First-principles data

formula & theory & remark & result \\
\hline
ZnS0.3125Se0.5Te0.1875/AlAs0.75P0.1875Sb0.0625 on Ge(110) & HSE06+SOC & this method failed a lab check: barrier for electrons & Ec(AlAs0.75P0.1875Sb0.0625) - Ec(ZnS0.3125Se0.5Te0.1875) 0.108 eV \\
Fm-3m Cu(110) on Imma MgB7(011) & r2SCAN+rVV10 & - & minimum distance across the interface d_min 1.97 Å; interfacial dipole -0.47 eV \\
In0.6875Ga0.3125As0.4375Sb0.5625/In0.1875Al0.3125Ga0.5Sb on AlAs0.125Sb0.875(001) & HSE06+SOC & - & Ec(In0.1875Al0.3125Ga0.5Sb) - Ec(In0.6875Ga0.3125As0.4375Sb0.5625) 0.861 eV; Ev(In0.6875Ga0.3125As0.4375Sb0.5625) - Ev(In0.1875Al0.3125Ga0.5Sb) -0.081 eV; computed energy gap of In0.6875Ga0.3125As0.4375Sb0.5625 0.133 eV; computed energy gap of In0.1875Al0.3125Ga0.5Sb 0.914 eV \\
Al0.9La0.1O1.5 gate dielectric on InGaAs2 & r2SCAN with hybrid band edges & a learned potential made the glass; this method failed its lab check & conduction band discontinuity (Al0.9La0.1O1.5 relative to InGaAs2) 2.907 eV; valence band discontinuity (barrier for holes) 3.636 eV \\